Computed values

Calculations on CsAlSe3 in No. 9 with AM05 yield an electron band mass of 1.28 m₀.
Calculations on Ni2B in I4/mcm (-1.2% uniaxial strain along [001]) with PBEsol yield a lowest q = 0 optical phonon frequency ν_opt (minus sign if imaginary) of 164.3 cm^-1.
Calculations on Co3Ni in No. 187 with LDA yield a magnetization M of 1.34 μB per atom.
With PBEsol+DMFT, we obtain for L12 CrNi3 in No. 221 a largest long-lived d-shell local moment in the paramagnetic state of 2.711 Bohr magnetons and a largest instantaneous d-shell moment m_inst of 3.207 Bohr magnetons.
Calculations on Sr4GeS5 in I4 (at 2 GPa) with HSE06 yield a relative change in volume ΔV/V_0 of -3.771 %.
With LDA, we obtain for K2Na2SnO4 in No. 12 an enthalpy of formation of -1.78 eV per atom.
Calculations on tin dioxide in No. 62 with PBEsol yield a highest Gamma-point phonon wavenumber of the calculated cell of 621.6 cm^-1.
With HSE06, we obtain for K2Ag2SeTe in No. 187 a calculated minimum direct band gap of 0.771 eV and a reciprocal of the direction-averaged inverse hole effective mass of 0.221 m₀.
Calculations on MgPbCdSnTe4 in No. 10 with r2SCAN yield a lowest q = 0 optical phonon frequency ν_opt (minus sign if imaginary) of 30.68 cm^-1.
Calculations on stannite Cu2CdSnTe4 (under uniaxial strain of +1.5% in the [100] direction) with r2SCAN yield a strain energy of 0.759 meV per atom and a uniaxial stress (+ tensile, − compressive) of 0.544 GPa.
Calculations on Li2TlGaTe4 in No. 82 (under uniaxial strain of -1% in the [001] direction) with r2SCAN0 yield a calculated minimum direct band gap of 2.529 eV.
With r2SCAN, we obtain for VCoSi in No. 216 (biaxial ε_∥ = +2.4%, (001) plane) a lowest q = 0 optical phonon frequency ν_opt (minus sign if imaginary) of 281.1 cm^-1, a Tr(κ_L)/3 at 300 K of 48.82 W/mK, a 300 K lattice thermal conductivity (LTC) transverse to the c axis of 46.35 W/mK, a lattice thermal conductivity parallel to c (300 K) of 53.77 W/mK and a κ_l,avg (300 K, no isotope scattering) of 49.62 W/mK.
With optB88-vdW, we obtain for Cu2PbSe2Te in No. 44 an electronic DOS in a window of about ±0.2 eV centered on the Fermi energy of 0.759 states/eV per atom.
Calculations on TaNbCr4 in No. 119 with r2SCAN yield an electronic DOS in a window of about ±0.4 eV centered on the Fermi energy of 0.988 states/eV per atom, a highest Gamma-point phonon wavenumber of the calculated cell of 412.9 cm^-1 and an excess enthalpy over a mechanical mixture of Fd-3m TaCr2 and Fd-3m NbCr2 of 0.352 meV per atom.
With PET-OMat-S (machine-learned potential), we obtain for RuAsO4 in No. 109 a mean atomic volume of 10.6 Å^3/atom.
With BEEF-vdW, we obtain for Sn2SSe in No. 141 (constrained to the Pb2SSe lattice) a lowest q = 0 optical phonon frequency ν_opt (minus sign if imaginary) of -106.3 cm^-1.